We ran HSE06 + transition-state theory with a kT/h prefactor on an O₂Si≡Si• centre near the SiO2/Si(111) interface (1.4 Å into the amorphous SiO2 from interface 1, total charge 0, reaction: Si-H + HF → Si-F + H2) (remark: one path at one site in one model; an end point may not be fully relaxed; not checked against measurements) and found that its log10 of the zero-point-corrected forward rate per second (at 125 °C) is 1.0 and its log10 of the zero-point-corrected forward rate per second (at 400 °C) is 6.1.
When a regular O atom near the interface of nitrided SiO2 on the polar faces of 4H-SiC (0.6 Å into the amorphous SiO2 from interface 2, the C face, (000-1), of 4H-SiC against nitrided SiO2, total charge +1, reaction: H in a bond of the channel → H on the interface's O) is calculated with HSE06 + transition-state theory with a kT/h prefactor (remark: one path at one site in one model; not checked against measurements), the log10 of the zero-point-corrected forward rate per second (at 125 °C) is -2.8, the log10 of the zero-point-corrected forward rate per second (at 400 °C) is 3.8, the log10 of the zero-point-corrected reverse rate per second (at 125 °C) is -14.8 and the log10 of the zero-point-corrected reverse rate per second (at 400 °C) is -3.2.